DFT results

Ba$_{2}$In$_{2}$O$_{5}$ (space group Pmm2) was studied in DFT-r2SCAN, where its occupation n_2p per O atom equals 5.1 and its oxygen 2p band centre (filled states only, valence band top at zero) equals -1.96 eV.
Ba3Sb4O (space group P21/c) was studied in r2SCAN+rVV10, where its occupation n_5p per Ba atom equals 5.9, its barium 5p band centre (filled states only, valence band top at zero) equals -13.12 eV, its occupation n_5s per Sb atom equals 1.8, its antimony 5s band centre (filled states only, valence band top at zero) equals -8.84 eV, its occupation n_5p per Sb atom equals 3.8 and its antimony 5p band centre (filled states only, valence band top at zero) equals -2.07 eV.
Within DFT-r2SCAN, Cs$_{6}$U$_{5}$O$_{12}$(AsO$_{4}$)$_{4}$ (space group P$\bar{1}$) is found to have an occupation n_5p per Cs atom of 5.9, a cesium 5p band centre (filled states only, valence band top at zero) of -6.08 eV, an occupation n_6d per U atom of 1.7, a uranium 6d band centre (filled states only, valence band top at zero) of -3.23 eV, an occupation n_5f per U atom of 2.6 and a uranium 5f band centre (filled states only, valence band top at zero) of -1.74 eV.
PdCuAuIn (space group F$\bar{4}$3m) was studied in DFT-r2SCAN, where its occupation n_5s per In atom equals 1.2, its mean energy of the filled indium 5s states measured from the Fermi level equals -6.45 eV, its occupation n_5p per In atom equals 2.4 and its mean energy of the filled indium 5p states measured from the Fermi level equals -3.73 eV.
Ni3Nb(PO4)4 (space group Pm) was studied in r2SCAN+U, where its occupation n_2p per O atom equals 5.0 and its mean energy of the filled oxygen 2p states measured from the Fermi level equals -3.84 eV.
Within DFT-r2SCAN, BaAg$_{2}$Zn (space group R3m) is found to have an occupation n_5p per Ba atom of 6.0, a mean energy of the filled barium 5p states measured from the Fermi level of -14.38 eV, an occupation n_4d per Ag atom of 9.9, a mean energy of the filled silver 4d states measured from the Fermi level of -5.05 eV, an occupation n_3d per Zn atom of 10 and a mean energy of the filled zinc 3d states measured from the Fermi level of -7.64 eV.
Within DFT-r2SCAN, Zr$_{3}$PdSb$_{7}$ (space group Pnma) is found to have an occupation n_5p per Sb atom of 3.4 and a mean energy of the filled antimony 5p states measured from the Fermi level of -3.16 eV.
Within r2SCAN+rVV10, HgSbP (space group P3m1) is found to have an occupation n_5d per Hg atom of 9.9, a mean energy of the filled mercury 5d states measured from the Fermi level of -7.23 eV, an occupation n_5s per Sb atom of 1.8, a mean energy of the filled antimony 5s states measured from the Fermi level of -9.48 eV, an occupation n_5p per Sb atom of 3.1 and a mean energy of the filled antimony 5p states measured from the Fermi level of -4.21 eV.
LaCu$_{3}$Ti$_{4}$O$_{12}$ (space group Im$\bar{3}$) was studied in r2SCAN+U, where its occupation n_3d per Ti atom equals 1.9, its mean energy of the filled titanium 3d states measured from the Fermi level equals -5.38 eV, its occupation n_2p per O atom equals 4.9 and its mean energy of the filled oxygen 2p states measured from the Fermi level equals -4.72 eV.
Th4Pd10In21 (space group C2/m) was studied in DFT-r2SCAN, where its occupation n_6d per Th atom equals 2.9, its mean energy of the filled thorium 6d states measured from the Fermi level equals -2.69 eV, its occupation n_5f per Th atom equals 0.5, its mean energy of the filled thorium 5f states measured from the Fermi level equals -1.71 eV, its occupation n_4d per Pd atom equals 9.3 and its mean energy of the filled palladium 4d states measured from the Fermi level equals -3.54 eV.
Within r2SCAN+U, NpMo2O6 (space group P42/mnm) is found to have an occupation n_2p per O atom of 4.8 and a mean energy of the filled oxygen 2p states measured from the Fermi level of -4.50 eV.
Within DFT-r2SCAN, LaCrFeC$_{2}$ (space group I$\bar{4}$m2) is found to have an occupation n_5d per La atom of 2.0, an occupation n_4f per La atom of 0.2, a mean energy of the filled lanthanum 4f states measured from the Fermi level of -1.93 eV, an occupation n_3d per Cr atom of 5.0, a mean energy of the filled chromium 3d states measured from the Fermi level of -2.66 eV and an occupation n_3d per Fe atom of 6.7.
Within DFT-r2SCAN, Pd$_{8}$SbTe$_{2}$ (space group C2/m) is found to have an occupation n_4d per Pd atom of 9.4, a mean energy of the filled palladium 4d states measured from the Fermi level of -2.94 eV, an occupation n_5s per Sb atom of 1.6, a mean energy of the filled antimony 5s states measured from the Fermi level of -10.29 eV, an occupation n_5p per Sb atom of 3.1 and a mean energy of the filled antimony 5p states measured from the Fermi level of -4.81 eV.
Mg2IrSn (space group P63/mmc) was studied in DFT-r2SCAN, where its occupation n_5d per Ir atom equals 8.5, its mean energy of the filled iridium 5d states measured from the Fermi level equals -2.51 eV, its occupation n_5s per Sn atom equals 1.6, its mean energy of the filled tin 5s states measured from the Fermi level equals -8.00 eV, its occupation n_5p per Sn atom equals 3.4 and its mean energy of the filled tin 5p states measured from the Fermi level equals -3.30 eV.
C18H13BrO2S (space group P21) was studied in r2SCAN+rVV10, where its occupation n_2p per C atom equals 2.8, its carbon 2p band centre (filled states only, valence band top at zero) equals -5.09 eV, its occupation n_1s per H atom equals 0.7, its hydrogen 1s band centre (filled states only, valence band top at zero) equals -6.04 eV, its occupation n_2p per O atom equals 4.4 and its oxygen 2p band centre (filled states only, valence band top at zero) equals -3.92 eV.
Within DFT-r2SCAN, Ti$_{6}$MoRu (space group I4/mmm) is found to have an occupation n_3d per Ti atom of 2.9, a mean energy of the filled titanium 3d states measured from the Fermi level of -1.30 eV, an occupation n_4d per Mo atom of 5.6, a mean energy of the filled molybdenum 4d states measured from the Fermi level of -1.74 eV, an occupation n_4d per Ru atom of 7.4 and a mean energy of the filled ruthenium 4d states measured from the Fermi level of -2.66 eV.
Within DFT-r2SCAN, NaAg$_{2}$Be$_{2}$F$_{7}$ (space group R32) is found to have an occupation n_4d per Ag atom of 9.9, a silver 4d band centre (filled states only, valence band top at zero) of -0.80 eV, an occupation n_2p per F atom of 5.7 and a fluorine 2p band centre (filled states only, valence band top at zero) of -2.88 eV.
Within DFT-r2SCAN, MnAuZn$_{4}$ (space group P6/mmm) is found to have an occupation n_3d per Mn atom of 5.8, a mean energy of the filled manganese 3d states measured from the Fermi level of -3.38 eV, an occupation n_5d per Au atom of 9.7, a mean energy of the filled gold 5d states measured from the Fermi level of -5.56 eV, an occupation n_3d per Zn atom of 10 and a mean energy of the filled zinc 3d states measured from the Fermi level of -8.12 eV.
La2YGaN (space group P4/mmm) was studied in DFT-r2SCAN, where its occupation n_5d per La atom equals 1.9, its mean energy of the filled lanthanum 5d states measured from the Fermi level equals -1.89 eV, its occupation n_4f per La atom equals 0.2, its mean energy of the filled lanthanum 4f states measured from the Fermi level equals -2.09 eV, its occupation n_4d per Y atom equals 1.7 and its mean energy of the filled yttrium 4d states measured from the Fermi level equals -1.85 eV.
Within DFT-r2SCAN, Cd(NO$_{3}$)(OH) (space group P2$_{1}$/c) is found to have an occupation n_2p per O atom of 4.7 and an oxygen 2p band centre (filled states only, valence band top at zero) of -2.97 eV.
MgWTe3O12 (space group P2) was studied in DFT-r2SCAN, where its occupation n_5d per W atom equals 3.0, its tungsten 5d band centre (filled states only, valence band top at zero) equals -5.23 eV, its occupation n_5s per Te atom equals 1.0, its tellurium 5s band centre (filled states only, valence band top at zero) equals -9.85 eV, its occupation n_5p per Te atom equals 1.4 and its tellurium 5p band centre (filled states only, valence band top at zero) equals -6.16 eV.
Within DFT-r2SCAN, MgCuAu2 (space group No. 225) is found to have an occupation n_3d per Cu atom of 9.8, a mean energy of the filled copper 3d states measured from the Fermi level of -2.52 eV, an occupation n_5d per Au atom of 9.8 and a mean energy of the filled gold 5d states measured from the Fermi level of -4.95 eV.
K$_{8}$OI$_{3}$Cl$_{3}$ (space group R$\bar{3}$m) was studied in r2SCAN+rVV10, where its occupation n_3p per K atom equals 6.0, its potassium 3p band centre (filled states only, valence band top at zero) equals -13.73 eV, its occupation n_2p per O atom equals 5.4, its oxygen 2p band centre (filled states only, valence band top at zero) equals -0.05 eV, its occupation n_5p per I atom equals 5.7 and its iodine 5p band centre (filled states only, valence band top at zero) equals -2.35 eV.
CdInIO$_{6}$ (space group P$\bar{3}$1c) was studied in DFT-r2SCAN, where its occupation n_5p per I atom equals 1.4, its iodine 5p band centre (filled states only, valence band top at zero) equals -5.93 eV, its occupation n_2p per O atom equals 5.0 and its oxygen 2p band centre (filled states only, valence band top at zero) equals -2.30 eV.